Calculated properties

MgSe (space group No. 36), ion: Mg, by: vacancy, directions: 1
functional: a learned potential (on structures that it relaxed and DFT didn't)
ML-potential V_Mg hopping barrier E_mig for the easiest percolating pathway: 0.38 eV